When Y6NbO12 (R-3) is calculated with r²SCAN (remark: without LO-TO splitting), the maximum zone-center phonon frequency (no LO-TO splitting) is 734 cm⁻¹.

When InOSr3 (Pm-3m, #221) is calculated with r²SCAN (remark: without LO-TO splitting), the maximum zone-center phonon frequency (no LO-TO splitting) is 229 cm⁻¹.

We ran PET-OMAD-S (machine-learned potential) on AsMg2PSr (I4mm, #107) (remark: without LO-TO splitting) and found that its maximum zone-center phonon frequency (no LO-TO splitting) is 332 cm⁻¹.

We ran rigid-ion Morse (force field) on CuGdO2 (P63/mmc, #194) (at 3 GPa) (remark: doubtful: it relaxed to a cell whose proportions differ from the given one's by over 8%; without LO-TO splitting) and found that its maximum zone-center phonon frequency (no LO-TO splitting) is 814 cm⁻¹.

We ran GGA-PBEsol on Br6Cs2KMo (Fm-3m, #225) (lattice fixed to that of Cs2KMoCl6) (remark: without LO-TO splitting) and found that its maximum zone-center phonon frequency (no LO-TO splitting) is 275 cm⁻¹.

When Br5CuLi4 (R3m, #160) is calculated with PET-OMat-S (machine-learned potential) (remark: without LO-TO splitting), the maximum zone-center phonon frequency (no LO-TO splitting) is 356 cm⁻¹.

We ran MACE-MPA-0 (machine-learned potential) on Al3MoRhRu3 (Amm2, #38) (remark: without LO-TO splitting) and found that its maximum zone-center phonon frequency (no LO-TO splitting) is 307 cm⁻¹.

When BaPbS2 (Pm, #6) is calculated with GGA-PBEsol (remark: without LO-TO splitting), the maximum zone-center phonon frequency (no LO-TO splitting) is 205 cm⁻¹.